formula; space group; method; energy of formation [eV/atom]
intermetallic Lu2Ir3Ga; R-3m, No. 166; DFT (PBEsol); -0.83